## NaLiNb2O6 (space group R3)
PBE results
lattice parameter along the a axis: 5.401 angstrom
c lattice constant: 14.02 angstrom

## SnS2 (space group Fd-3m)
SevenNet-0 (machine-learned potential) results
volume: 24.5 Å³ per atom